Relaxed structures from a DFT study of interstitial H near the interface of Al2O3 on Si(001)

They can include metastable forms and reference structures, such as a clean host or a free molecule. Learned potentials proposed many of the starting structures, and made any amorphous part.

A periodic cell (Al108H9O186Si208, charge +1), relaxed in HSE06:
511
Lattice="10.8885 10.8885 0 -10.8885 10.8885 0 0.0498 0.3116 31.9149" pbc="T T T"
O 1.418 4.223 0.086
O -6.872 7.093 0.122
O 4.044 7.105 0.143
O 1.41 15.113 0.093
Si -2.505 2.607 0.531
Si 0.214 5.286 0.536
Si -5.793 5.928 0.532
Si 5.079 5.895 0.53
Si -4.89 10.423 0.501
Si 5.71 10.704 0.541
Si -2.525 13.469 0.549
Si 0.21 16.176 0.553
Si -0.167 0.48 0.669
Si 2.54 3.178 0.715
Si 2.995 8.228 0.708
Si -7.864 8.25 0.725
Si 8.035 8.468 0.723
Si -3.162 8.767 0.658
H 6.929 9.585 0.741
Si -0.204 11.349 0.678
Si 2.53 14.069 0.731
Si 1.354 6.949 1.814
Si -4.103 6.981 1.847
Si -4.02 12.221 1.839
Si 1.377 17.84 1.82
Si -1.34 4.177 1.891
Si 6.786 6.883 1.884
Si -1.404 9.712 1.886
Si 9.586 9.718 1.927
Si 6.881 12.305 1.866
Si -1.34 15.043 1.898
Si 1.426 1.556 1.995
Si 4.09 4.329 1.99
Si -6.586 9.67 2.003
Si 4.213 9.653 2.039
Si 1.399 12.442 1.992
Si 4.09 15.238 1.981
Si -2.704 5.602 3.175
Si 0.021 8.323 3.178
Si -8.045 11.037 3.249
Si -5.373 13.72 3.157
Si 5.491 13.758 3.187
Si -2.681 16.442 3.223
Si 0.073 19.19 3.227
Si -0.008 2.864 3.335
Si 2.696 5.658 3.312
Si 8.191 11.012 3.339
Si 2.799 11.06 3.284
Si 2.701 16.547 3.327
Si -5.357 8.27 3.385
Si 5.554 8.281 3.365
Si -2.689 11.031 3.358
Si -0.011 13.748 3.354
Si -4.036 4.231 4.566
Si -1.34 6.963 4.566
Si -9.451 9.677 4.586
Si 1.395 9.665 4.578
Si -6.735 12.428 4.607
Si 4.148 12.432 4.62
Si -4.047 15.082 4.576
Si -1.332 17.846 4.585
Si -1.335 1.499 4.681
Si 1.373 4.252 4.653
Si -6.788 6.96 4.686
Si 4.103 6.962 4.663
Si -4.013 9.645 4.711
Si 6.877 9.645 4.715
Si -1.337 12.387 4.704
Si 1.375 15.138 4.657
Si 0.066 0.127 5.971
Si -2.703 2.89 5.988
Si 2.766 2.878 5.971
Si -5.403 5.568 5.968
Si 0.014 5.621 5.979
Si 5.486 5.565 5.956
Si -8.132 8.335 6.01
Si -2.648 8.288 6.021
Si 2.749 8.337 5.988
Si 0.06 11.015 5.985
Si -5.401 11.05 5.998
Si 5.485 11.052 6.001
Si -2.702 13.772 6.01
Si 2.762 13.77 5.985
Si 0.021 16.503 5.995
Si -2.645 19.174 6.027
Si 1.409 1.504 7.334
Si -1.33 4.247 7.342
Si 4.125 4.231 7.328
Si -4.042 6.927 7.344
Si 6.842 6.924 7.341
Si 1.397 6.966 7.345
Si 4.111 9.686 7.35
Si 9.606 9.672 7.349
Si 1.409 12.388 7.342
Si 4.13 15.118 7.337
Si -6.77 9.69 7.358
Si -1.288 9.666 7.354
Si -4.046 12.404 7.371
Si 6.847 12.411 7.362
Si -1.333 15.135 7.354
Si 1.397 17.857 7.357
Si 0.034 2.866 8.69
Si -2.68 5.591 8.718
Si 2.775 5.594 8.688
Si -5.4 8.31 8.697
Si 0.057 8.327 8.719
Si 5.484 8.309 8.692
Si -8.136 11.034 8.715
Si -2.655 11.033 8.703
Si 2.755 11.032 8.718
Si 8.236 11.037 8.697
Si -5.416 13.777 8.705
Si 0.034 13.752 8.697
Si 5.475 13.774 8.707
Si -2.682 16.483 8.723
Si 2.778 16.482 8.694
Si 0.054 19.217 8.723
Si 1.404 4.231 10.033
Si -4.018 9.666 10.048
Si 6.87 9.668 10.04
Si -6.771 12.404 10.04
Si 4.122 12.4 10.043
Si 1.405 15.119 10.036
Si -1.314 1.509 10.088
Si -4.039 4.23 10.069
Si -6.75 6.944 10.071
Si 4.136 6.942 10.068
Si -1.319 6.981 10.054
Si -9.492 9.681 10.097
Si 1.397 9.677 10.097
Si -1.316 12.395 10.092
Si -4.043 15.12 10.069
Si -1.323 17.873 10.057
Si -2.709 2.86 11.44
Si 2.745 2.851 11.393
Si -5.351 5.613 11.444
Si 0.048 5.614 11.371
Si -8.124 8.297 11.423
Si -2.672 8.32 11.445
Si 2.765 8.296 11.423
Si 8.213 8.324 11.445
Si -5.366 11.068 11.365
Si 5.526 11.066 11.367
Si -2.71 13.75 11.44
Si 2.747 13.738 11.393
Si -5.353 16.503 11.444
Si 0.048 16.504 11.371
Si 0.032 0.143 11.479
Si 0.033 11.03 11.479
Si -1.345 4.293 12.704
Si -6.702 9.689 12.671
Si 4.188 9.687 12.671
Si -6.726 15.069 12.693
Si 4.164 15.069 12.694
Si -1.346 15.182 12.703
Si 1.405 1.521 12.815
Si 1.384 6.935 12.781
Si -4.058 12.376 12.833
Si 1.407 12.408 12.814
Si 6.833 12.376 12.833
Si 1.384 17.825 12.781
Si -3.982 6.964 12.855
Si -1.363 9.684 12.851
Si 9.524 9.686 12.852
Si -3.984 17.854 12.854
Si 2.825 5.521 14.009
Si 2.825 16.409 14.008
Si -0.048 2.944 14.058
Si -5.359 8.423 14.102
Si 5.529 8.423 14.104
Si -8.026 10.992 14.06
Si 2.864 10.992 14.06
Si -0.047 13.833 14.056
Si -2.605 5.571 14.225
Si -0.007 8.277 14.164
Si -5.436 13.758 14.166
Si 5.454 13.757 14.167
Si -2.606 16.461 14.225
Si -0.008 19.166 14.164
Si -2.736 11.04 14.271
Si 8.152 11.04 14.273
Si -6.732 6.968 15.259
Si 4.156 6.968 15.26
Si 1.443 4.191 15.359
Si -9.442 9.668 15.358
Si 1.447 9.668 15.358
Si 1.443 15.079 15.358
Si -1.39 1.658 15.517
Si -1.39 12.546 15.515
Si -4.048 15.087 15.526
Si 6.841 15.087 15.527
Si -6.785 12.368 15.552
Si 4.104 12.367 15.552
Si -1.285 6.942 15.679
Si -4.116 9.688 15.707
Si 6.772 9.688 15.709
Si -1.286 17.831 15.68
Si 0.468 0.602 16.395
Si 0.467 11.491 16.395
Si -5.186 5.905 16.641
Si 5.702 5.904 16.641
Si 2.677 8.133 16.614
Si -8.731 13.174 16.559
Si 2.157 13.173 16.558
Si 2.678 19.021 16.614
Si 0.522 5.804 16.758
Si 0.522 16.692 16.757
Si -2.91 8.107 17.02
Si -2.93 13.617 17.039
Si 7.958 13.617 17.041
Si -2.911 18.995 17.021
O 1.572 7.017 17.145
Si -5.287 11.326 17.084
Si 5.601 11.326 17.084
O 1.573 17.905 17.145
O -4.033 6.917 17.276
O -4.034 17.805 17.275
O -3.917 12.274 17.5
O 6.971 12.274 17.501
H 0.155 0.31 17.823
H 4.926 5.347 17.765
O -7.299 8.712 17.798
O 3.59 8.714 17.796
H 0.155 11.199 17.823
H 4.925 16.237 17.764
O 2.179 2.357 18.22
O 0.439 5.044 18.206
O 2.179 13.246 18.219
O 0.44 15.932 18.206
O -2.367 8.761 18.386
O 8.519 8.758 18.389
O -2.603 3.346 18.47
O -2.603 14.237 18.467
O -5.684 11.268 18.718
O 5.203 11.268 18.718
Al 1.066 3.626 19.245
Al 1.069 14.515 19.246
O -9.403 10.034 19.286
O 1.49 10.034 19.286
Al -9.276 11.742 19.28
Al 1.613 11.742 19.28
Al -3.858 11.78 19.401
Al 7.029 11.779 19.401
Al -7.158 8.265 19.455
Al 3.728 8.266 19.453
O 2.502 4.667 19.602
O -5.46 7.607 19.616
O 5.427 7.609 19.614
O -2.102 11.498 19.6
O 8.786 11.496 19.6
O 2.504 15.557 19.599
O 0.348 2.051 19.683
O 0.349 12.941 19.684
Al 1.162 6.044 19.754
O -5.476 15.588 19.828
O 5.415 15.588 19.828
Al 1.163 16.933 19.752
O -2.968 5.61 19.861
Al -2.239 9.636 19.926
Al 8.646 9.636 19.928
O -2.971 16.501 19.858
Al -4.628 6.151 20.048
O 2.245 7.474 19.998
Al -4.632 17.04 20.046
O 2.245 18.363 19.999
Al -3.252 3.774 20.142
O -0.197 7.201 20.096
Al -3.253 14.664 20.139
O -0.197 18.089 20.093
O -3.976 10.168 20.307
O 6.909 10.169 20.309
O -4.304 13.186 20.308
O 6.584 13.184 20.311
Al 0.855 8.779 20.352
Al -6.438 11.103 20.402
Al 4.449 11.102 20.401
Al 0.854 19.667 20.353
O -7.984 11.944 20.491
O 2.905 11.946 20.491
Al -1.054 1.598 20.625
Al 3.905 4.423 20.582
O 0.283 4.671 20.575
Al -1.054 12.489 20.625
Al 3.907 15.313 20.581
O 0.288 15.56 20.576
Al -1.767 6.63 20.701
O -6.598 9.409 20.684
O 4.287 9.409 20.684
Al -1.77 17.522 20.696
O -0.72 9.622 20.806
O -0.723 20.508 20.809
Al -4.861 8.723 20.96
Al 6.023 8.722 20.962
O -2.811 8.106 21.078
O -2.813 18.996 21.079
O -1.818 3.127 21.157
O -1.818 14.02 21.153
O -6.75 13.917 21.632
O 4.141 13.921 21.632
O -4.767 6.601 21.796
O 6.118 6.604 21.793
O -5.653 11.619 21.914
O 5.228 11.621 21.916
O -0.274 0.923 22.038
O 3.415 5.489 22.014
O -0.278 11.815 22.041
O 3.415 16.379 22.013
Al -0.451 4.435 22.141
O 1.376 9.197 22.111
Al -8.067 12.783 22.051
Al 2.829 12.782 22.052
Al -5.029 13.386 22.057
Al 5.858 13.386 22.058
O -3.952 14.941 22.052
O 6.936 14.938 22.053
Al -0.454 15.333 22.138
O 1.376 20.085 22.113
O -1.799 5.69 22.229
O -1.802 16.584 22.225
O 1.542 3.104 22.389
O 1.547 13.991 22.39
Al -0.242 10.03 22.514
Al -0.241 20.918 22.515
O -4.665 9.135 22.728
O 6.213 9.135 22.729
Al 4.663 6.463 22.753
Al 4.665 17.35 22.753
Al -2.68 8.441 22.88
Al 8.208 8.441 22.88
Al -4.214 10.929 22.9
Al 6.663 10.928 22.904
O -3.518 12.557 22.904
O 7.364 12.555 22.909
Al -2.558 3.115 22.962
Al 2.179 4.637 22.979
Al -2.557 14.007 22.96
Al 2.178 15.528 22.978
Al -3.658 5.572 23.093
O 0.724 5.595 23.053
Al -3.66 16.462 23.091
O 0.724 16.489 23.052
O -0.892 8.298 23.178
O -0.893 19.192 23.184
O -6.896 7.962 23.253
O 3.987 7.96 23.257
O -2.534 10.212 23.253
O 8.341 10.21 23.257
O -8.714 11.759 23.314
O 2.178 11.761 23.315
O -0.812 3.162 23.432
Al -8.455 8.758 23.402
Al 2.427 8.755 23.404
O -0.811 14.059 23.426
Al 0.435 1.802 23.497
Al 0.441 12.702 23.487
Al 0.019 6.985 23.937
Al 0.023 17.878 23.94
O -3.227 7.146 23.954
O -5.589 13.622 23.964
O 5.291 13.619 23.971
O -5.393 16.458 23.989
O 5.494 16.456 23.991
O -3.23 18.037 23.953
O -0.127 10.806 24.242
O -0.145 21.706 24.242
O -2.921 4.349 24.302
Al -5.9 9.173 24.268
Al 4.981 9.171 24.271
O -2.918 15.241 24.302
O 2.992 4.152 24.449
O -5.152 10.822 24.486
O 5.721 10.822 24.489
O 2.988 15.043 24.452
O 1.471 7.825 24.569
O 1.475 18.719 24.57
O -7.684 9.742 24.719
O 3.191 9.735 24.729
Al -6.126 15.093 24.703
Al 4.757 15.093 24.705
Al -1.742 10.469 24.833
Al 9.134 10.465 24.833
Al -8.734 11.32 25.067
Al 2.132 11.319 25.067
Al -5.796 12.308 25.076
Al 5.074 12.306 25.081
O 1.057 2.046 25.282
O 1.045 12.941 25.277
O -0.614 6.15 25.355
O -0.611 17.04 25.357
Al -2.005 5.068 25.583
Al -3.482 7.68 25.638
Al 7.404 7.68 25.636
O -5.17 8.293 25.642
O 5.719 8.298 25.648
Al -2.003 15.958 25.584
O -2.321 9.036 25.699
O 8.569 9.03 25.702
O -7.429 12.448 25.662
O 3.442 12.446 25.668
Al 2.346 3.127 25.836
Al 2.336 14.018 25.837
Al 2.015 8.445 26.182
O -2.332 11.474 26.189
O 8.53 11.457 26.199
Al 2.016 19.329 26.186
O -3.149 6.104 26.439
O -9.437 10.222 26.431
O 1.443 10.225 26.438
O -3.145 16.999 26.442
O -6.363 15.236 26.48
O 4.52 15.234 26.483
O 1.864 4.875 26.631
O -5.002 12.892 26.559
O 5.866 12.882 26.571
O 1.861 15.767 26.634
O -1.011 4.229 26.806
O 3.484 7.439 26.753
O -1.01 15.122 26.813
O 3.481 18.324 26.752
Al 0.284 5.756 26.917
Al 0.285 16.644 26.92
Al 3.431 5.707 27.052
Al 3.429 16.594 27.059
O 0.815 7.526 27.178
Al -3.523 12.251 27.18
Al 7.349 12.25 27.189
O 0.81 18.417 27.182
Al -5.682 8.117 27.416
Al 5.206 8.118 27.422
Al -2.65 9.756 27.352
Al 8.236 9.763 27.351
O -3.633 8.292 27.671
O 7.253 8.302 27.682
Al -10.464 10.868 27.731
Al 0.415 10.868 27.739
O -8.098 13.752 27.695
Al -6.132 13.754 27.676
O 2.778 13.758 27.702
Al 4.742 13.762 27.681
O -0.942 9.731 27.95
O -0.941 20.627 27.945
Al -1.213 2.987 27.985
Al -1.211 13.878 27.992
Al -3.26 6.596 28.161
O -3.821 10.885 28.224
O -2.916 13.536 28.171
O 7.968 13.539 28.163
Al -3.26 17.488 28.164
O -0.258 1.532 28.314
O -5.22 6.543 28.259
O 5.672 6.546 28.259
O 7.059 10.893 28.253
O -0.261 12.422 28.327
O -6.187 9.423 28.387
O 4.703 9.416 28.41
O -1.444 6.902 28.534
Al -0.235 8.143 28.474
Al -0.239 19.038 28.475
O -1.453 17.803 28.555
Al 1.918 4.21 28.738
O 0.509 5.241 28.681
O 0.507 16.143 28.691
O 3.342 5.274 28.824
O -6.431 12.243 28.787
O 4.439 12.249 28.799
Al 1.911 15.104 28.755
O 3.34 16.162 28.831
O -9.079 10.959 28.93
O 1.803 10.959 28.934
Al -8.158 12.441 28.935
Al 2.708 12.447 28.938
O -5.261 14.666 28.954
O 5.621 14.667 28.959
Al -5.417 10.749 29.127
Al 5.451 10.764 29.12
O -2.914 5.231 29.286
O -2.917 16.123 29.289
Al 5.018 5.395 29.402
Al 5.016 16.291 29.414
Al -3.578 14.529 29.527
Al 7.307 14.532 29.52
Al -1.066 5.42 29.613
Al -1.07 16.314 29.625
O -0.987 3.512 29.676
O -0.986 14.411 29.68
O 1.666 2.733 29.828
O 1.655 13.625 29.84
O 0.56 8.61 29.88
O 0.544 19.512 29.886
Al 0.003 2.098 30.136
Al -0.012 12.989 30.161
Al -9.477 9.963 30.369
Al 1.402 9.962 30.372
O -5.178 10.904 30.849
O 5.66 10.954 30.873
O -10.465 11.364 31.028
O 0.42 11.356 31.04
O -5.38 16.453 31.029
O 5.516 16.454 31.038
O 7.536 14.046 31.147
O -0.606 6.002 31.176
H 8.283 8.632 31.174
H -2.686 8.697 31.195
O -3.35 14.07 31.16
O -0.62 16.902 31.197
O -8.294 9.615 31.524
O 2.615 9.607 31.5
H -7.511 13.738 31.544
H 3.366 13.728 31.562
O -1.104 1.995 31.896
O -1.102 12.891 31.887
